First-principles data

Sr₂LaGaV₂O₉ (C2, No. 5) | r2SCANh | theoretical band gap 1.43 eV
Ti₄WO₁₁ (C2, No. 5) | HSE06 | theoretical band gap 3.67 eV
BaInP₂N₅ (P2₁2₁2₁, No. 19) | HSE06 | theoretical band gap 3.77 eV
LiCdInP₂ (P4̄m2, No. 115) | DD-r2SCANH with spin-orbit coupling | theoretical band gap 1.16 eV
MgZrN₂ (I4₁/amd, No. 141) | G0W0 with spin-orbit coupling | theoretical band gap 1.64 eV
Ba₃Bi₂TeO₉ (P3̄c1, No. 165) | HSE06 | theoretical band gap 3.11 eV
Zr₃Se₄ (Cmmm, No. 65) | r2SCAN+rVV10 | theoretical band gap 0.00 eV
HgIn₂Te₄ (P4̄2c, No. 112) | HSE06 | theoretical band gap 1.42 eV; vs experiment: HgIn2Te4 (phase not stated): band gap = 0.9 eV (indirect)
LiSi₂As₃ (Cmc2₁, No. 36), start: r²SCAN | GW (G0W0@r2SCAN) | theoretical band gap 1.94 eV
Pb4AsP3 (P-3) | HSE06 | theoretical band gap 0.86 eV
LuReN₂ (I4̄2d, No. 122) | HSE06 | theoretical band gap 0.00 eV
Li₂Mg₂S₃ (Imm2, No. 44) | HSE06+D3 | theoretical band gap 4.52 eV
LaAlWO6 (P312) | HSE06 | theoretical band gap 4.60 eV
LiHfZrRh₂CuSn₂ (R3m, No. 160) | HSE06 | theoretical band gap 0.67 eV
BiCdI₂ (P3̄m1, No. 164) | HSE06 | theoretical band gap 0.45 eV
ZnGaGeCON (P3m1, No. 156) | HSE06 | theoretical band gap 2.11 eV
Cs₂PbSi (Ibca, No. 73) | HSE06 | theoretical band gap 1.10 eV
BaSrAuP (F4̄3m, No. 216) | HSE06 | theoretical band gap 0.96 eV
beta-KBiP₂Se₆ | r2SCAN | theoretical band gap 2.11 eV
Ta2Si4O13 (P321) | HSE06 | theoretical band gap 6.25 eV
Cs2TlCuSnTe4 (P212121) | HSE06 | theoretical band gap 1.46 eV
RbTaO₃ (rubidium tantalate) (R3̄, No. 148) | HSE06 | theoretical band gap 6.07 eV
Tl₂Te₂O₇ (Imma, No. 74) | HSE06 | theoretical band gap 0.89 eV
Cs3VSe4 (Pnma) | HSE06 | theoretical band gap 2.40 eV
Os₄Te₃Se₂S₃ (R3, No. 146) | HSE06 | theoretical band gap 0.69 eV
Cd₂Al₂Te₅ (C2, No. 5) | HSE06 | theoretical band gap 2.31 eV
HgZnO₂ (R3̄m, No. 166) | HSE06 | theoretical band gap 2.23 eV
Pt₂Ga₂O₇ (C2/m, No. 12) | HSE06 | theoretical band gap 3.45 eV
LuGeSe₃ (P3̄1m, No. 162) | DD-RSH-CAM with spin-orbit coupling | theoretical band gap 2.15 eV
Sr₂HfTe₄ (Pbam, No. 55) | HSE06 | theoretical band gap 1.01 eV
SnBiSbTe (R3m) | HSE06 (remark: without spin-orbit coupling) | theoretical band gap 0.22 eV
Tl₃InSb₂Te₂Se₄ (P2/m, No. 10) | HSE06 | theoretical band gap 0.71 eV